Calculations on PrCu2Si2 (space group I4/mmm) with GGA-PBEsol yield an E_form of -0.6 eV per atom.
With DSH, we obtain for BaUSi2O8 (space group Cmcm) a theoretical largest Eg near the Fermi energy of 7.254 eV and a theoretical gap between the highest occupied and lowest unoccupied levels of 7.254 eV.
With r2SCAN+rVV10, we obtain for a manganese atom occupying a chromium lattice site (Mn_Cr) in Y2CrFe (space group R3m) (1/7 substitution) a substitutional energy of -0.4 eV.
With HISS, we obtain for Zr2AuAg (100) (space group I4/mmm) (thickness t = 8.5 Å) (remark: doubtful: it includes the strain energy of another functional's geometry) a surface energy per unit area of 1.5 J/m².